Computed values

1. Y6N5F (010) (space group C2/m, no. 12), 15.5 Å film: r2SCAN+SOC work function φ 2.94 eV
2. AgTaS3 (space group Cmcm, no. 63), gold substituting for silver (Au_Ag), 1 in 6: optB88-vdW (remark: doubtful: it includes the strain energy of another functional's geometry) substitution energy 0.34 eV
3. Cr3Si-type triniobium aluminide, arsenic substituting for niobium (As_Nb), 1 in 24: r2SCAN+SOC DOS near EF (about ±0.4 eV) 0.961 states/eV per atom
4. Pb2SrCaTe4 (space group P2/m, no. 10): r²SCAN volume per atom 35.3 Å^3/atom
5. SrTiPt2Al (space group I-4m2, no. 119), neutral strontium vacancy defect (v_Sr), 25-atom cell, from the pure elements: GGA-PBEsol energy of formation 3.38 eV
6. Sc6As3SeS2 (space group C2/m), neutral Sc vacancy (next to 3 As, 2 S and 1 Se), 36-atom cell: HSE DOS near EF (about ±0.4 eV) 0.260 states/eV per atom
7. HfNb2TiO8 (010) (space group Cmm2, no. 35), 10.1 Å film: MACE-MPA-0 (machine-learned potential) surface energy σ 0.72 J m-2
8. Ti2MoCo2IrSi3 (space group Pm): PET-OMat-S (machine-learned potential) E_f -0.73 eV per atom